DFT results

amorphous Zr0.9La0.1O1.95 on 4H-SiC was studied in r2SCAN (remark: a learned potential made the glass), where its insulator density equals 5.356 g cm⁻³ and its insulator ε∞ equals 4.471.

Within r2SCAN, amorphous P0.9Er0.1O2.4 on Si (remark: a learned potential made the glass; this method failed its lab check) is found to have an insulator density of 2.338 g cm⁻³ and an insulator ε∞ of 2.056.

Within r2SCAN, an amorphous Ga0.6Al0.4O1.5 gate dielectric on InP (remark: a learned potential made the glass; this method failed its lab check) is found to have an insulator density of 4.226 g cm⁻³ and an insulator ε∞ of 3.096.

Within r2SCAN, an amorphous Si0.8Al0.2O1.9 gate dielectric on 4H-SiC (remark: a learned potential made the glass) is found to have an insulator density of 2.261 g cm⁻³ and an insulator ε∞ of 2.173.

Within r2SCAN, amorphous Zr0.6Nb0.4O2.2 on 4H-SiC (remark: a learned potential made the glass) is found to have an insulator density of 4.490 g cm⁻³ and an insulator ε∞ of 4.114.

an amorphous La0.8Be0.2O1.4 gate dielectric on GaN was studied in r2SCAN (remark: a learned potential made the glass), where its insulator density equals 5.790 g cm⁻³ and its insulator ε∞ equals 4.056.

an amorphous Y2O3 gate dielectric on Ga2AsP was studied in r2SCAN (remark: a learned potential made the glass; this method failed its lab check), where its insulator density equals 4.997 g cm⁻³ and its insulator ε∞ equals 3.810.

Within r2SCAN, an amorphous Si0.7Y0.3O1.85 gate dielectric on 4H-SiC (remark: a learned potential made the glass) is found to have an insulator density of 3.134 g cm⁻³ and an insulator ε∞ of 2.604.

an amorphous ZrO2 gate dielectric on 1L WSe2 was studied in r2SCAN (remark: a learned potential made the glass; this method failed its lab check), where its insulator density equals 5.262 g cm⁻³ and its insulator ε∞ equals 4.525.

Within r2SCAN, an amorphous Ta0.7Pr0.3O2.2 gate dielectric on GaN (remark: a learned potential made the glass) is found to have an insulator density of 7.205 g cm⁻³ and an insulator ε∞ of 4.013.

an amorphous AlSmO3 gate dielectric on 4H-SiC was studied in r2SCAN (remark: a learned potential made the glass), where its insulator density equals 5.323 g cm⁻³ and its insulator ε∞ equals 3.332.

Within r2SCAN, amorphous B0.9P0.1O1.6 on Si (remark: a learned potential made the glass; this method failed its lab check) is found to have an insulator density of 1.589 g cm⁻³ and an insulator ε∞ of 1.922.

Within r2SCAN, an amorphous Zr0.2Sn0.8O2 gate dielectric on 4H-SiC (remark: a learned potential made the glass) is found to have an insulator density of 5.962 g cm⁻³ and an insulator ε∞ of 4.070.

Within r2SCAN, amorphous P0.6Ta0.4O2.5 on GaN (remark: a learned potential made the glass) is found to have an insulator density of 4.004 g cm⁻³ and an insulator ε∞ of 2.794.

an amorphous Ti0.6Pr0.4O1.8 gate dielectric on GaN was studied in r2SCAN (remark: a learned potential made the glass), where its insulator density equals 4.848 g cm⁻³ and its insulator ε∞ equals 4.347.

Within r2SCAN, an amorphous Ca0.6La0.4O1.2 gate dielectric on 4H-SiC (remark: a learned potential made the glass) is found to have an insulator density of 4.189 g cm⁻³ and an insulator ε∞ of 3.529.

Within r2SCAN, an amorphous Hf0.8Sr0.2O1.8 gate dielectric on 4H-SiC (remark: a learned potential made the glass) is found to have an insulator density of 7.828 g cm⁻³ and an insulator ε∞ of 3.767.

Within r2SCAN, an amorphous PTaO5 gate dielectric on 4H-SiC (remark: a learned potential made the glass) is found to have an insulator density of 4.313 g cm⁻³ and an insulator ε∞ of 2.860.

Within r2SCAN, an amorphous Ga0.8Al0.2O1.5 gate dielectric on 1L MoTe2 (remark: a learned potential made the glass; this method failed its lab check) is found to have an insulator density of 4.537 g cm⁻³ and an insulator ε∞ of 3.220.

an amorphous Si0.9Zr0.1O1.22N0.52 gate dielectric on GaN was studied in r2SCAN (remark: a learned potential made the glass), where its insulator density equals 2.678 g cm⁻³ and its insulator ε∞ equals 2.774.

Within r2SCAN, an amorphous AlBN2 gate dielectric on InGaAs2 (remark: a learned potential made the glass; this method failed its lab check) is found to have an insulator density of 2.497 g cm⁻³ and an insulator ε∞ of 3.812.

Within r2SCAN, an amorphous Mg0.6Ti0.4O1.4 gate dielectric on GaN (remark: a learned potential made the glass) is found to have an insulator density of 3.265 g cm⁻³ and an insulator ε∞ of 3.624.

amorphous Ti0.6Nb0.4O2.2 on InGaAs2 was studied in r2SCAN (remark: a learned potential made the glass; this method failed its lab check), where its insulator density equals 3.293 g cm⁻³ and its insulator ε∞ equals 4.030.

Within r2SCAN, amorphous Al0.6Hf0.4O1.46N0.16 on 4H-SiC (remark: a learned potential made the glass) is found to have an insulator density of 5.825 g cm⁻³ and an insulator ε∞ of 3.468.

an amorphous Hf0.6Nb0.4O2.2 gate dielectric on 4H-SiC was studied in r2SCAN (remark: a learned potential made the glass), where its insulator density equals 6.234 g cm⁻³ and its insulator ε∞ equals 3.920.

Within r2SCAN, an amorphous Hf0.8Ga0.2O1.9 gate dielectric on GaN (remark: a learned potential made the glass) is found to have an insulator density of 8.430 g cm⁻³ and an insulator ε∞ of 4.051.

Within r2SCAN, amorphous Si0.7Zr0.3O2 on Si (remark: a learned potential made the glass; this method failed its lab check) is found to have an insulator density of 2.932 g cm⁻³ and an insulator ε∞ of 2.623.

amorphous HfSrO3 on InGaP2 was studied in r2SCAN (remark: a learned potential made the glass; this method failed its lab check), where its insulator density equals 6.504 g cm⁻³ and its insulator ε∞ equals 3.462.

an amorphous Si0.8Dy0.2O1.9 gate dielectric on 4H-SiC was studied in r2SCAN (remark: a learned potential made the glass), where its insulator density equals 3.296 g cm⁻³ and its insulator ε∞ equals 2.390.

an amorphous Ga0.7Ti0.3O1.65 gate dielectric on Ge was studied in r2SCAN (remark: a learned potential made the glass; this method failed its lab check), where its insulator density equals 4.317 g cm⁻³ and its insulator ε∞ equals 3.647.

Within r2SCAN, amorphous La0.7Ta0.3O1.8 on GaN (remark: a learned potential made the glass) is found to have an insulator density of 6.672 g cm⁻³ and an insulator ε∞ of 4.055.

an amorphous Si0.8Nd0.2O1.9 gate dielectric on GaN was studied in r2SCAN (remark: a learned potential made the glass), where its insulator density equals 3.205 g cm⁻³ and its insulator ε∞ equals 2.497.